Simulation summary

Formula  Space group  System  Functional  Isotropic ¹³C hyperfine coupling constant [MHz]  b(¹³C) (where A∥ = a + 2b) [MHz]  N↑ − N↓ in the atom's Voronoi cell [electrons]
4H-SiC  P6_3mc, #186  vanadium-on-silicon substitution adjacent to a chlorine-on-carbon substitution, 4H polytype, charge +3, spin 1/2, on the quasi-cubic site of C and the quasi-cubic site of Si, about Cs symmetry, nucleus: C with 3 Si at 1.87 to 1.92 Å and 1 V at 1.88 Å, 1.88 Å from the atom with the most spin  DD-PBE0 on HSE06 geometries  -14.8  -1.86  -0.041
diamond (C)  -  substitutional germanium dopant adjacent to a substitutional boron dopant, charge 0, spin 1/2, about C3v symmetry, nucleus: C with 1 B at 1.54 Å and 3 C at 1.54 Å, 1.54 Å from the atom with the most spin, mean of 3 alike  PBEsol on HSE06 geometries  0.06  4.84  0.036